r2SCAN predicts that orthorhombic Ba₆La₃Cu₆Ta₃O₂₅ [No. 65] has an atomic volume of 13 Å3/atom. r2SCAN predicts that Ir2Sn3Ge [R3m] has an atomic volume of 21 Å3/atom. r2SCANh predicts that tetragonal TiZn₁₆Sn₈Si₇P₃₂ [No. 81] has a net magnetization of 0.0 μB per atom. RPBE gives the monoclinic HgZn₂Se₃(0 1 0) surface [No. 9] (remark: relaxed again to a volume 10% larger than its try's) a C adsorption energy (RPBE) of 5.18 eV. r2SCAN gives the orthorhombic Na₂LiBa₄AgTe₄F₄(1 1 2) surface [No. 16] an E_surf of 0.4 J m⁻². r2SCAN gives hexagonal K₃Bi₇O₉Se₃ [No. 173] a ρ of 5.47 g cm⁻³, a decomposition energy (negative if stable) of 36 meV per atom and an energy of cohesion of 3.56 eV atom⁻¹. PBEsol predicts that CsPtCu5P2 [P4/mmm] has a net magnetization of 0.0 μB per atom. G0W0 from r2SCAN predicts that Cs2PbTe2 [Ibam] has a computed difference between the direct and fundamental G0W0 band gaps without excitonic effects of 0.00 eV. r2SCAN gives the (1 0 0) facet of triclinic ZrCl₂ (zirconium dichloride) [No. 2] a r2SCAN E_ads(H₂, molecular) of -0.19 eV. r2SCAN predicts that the (111) surface of Ir3Si4 [Pnma] has an E_surf of 1.8 J m⁻². r2SCAN gives cubic Ba₂ZnTaO₆ [No. 225] a bulk modulus K of 126 GPa. r2SCAN predicts that triclinic MoSn₁₅Ge₈Si₇As [No. 1] has a highest magnetic moment on any atom of 1.89 Bohr magnetons, a μ_0M_s of 0.00 T and a FM stabilisation energy against the most favourable competing order of -10 meV per magnetic atom.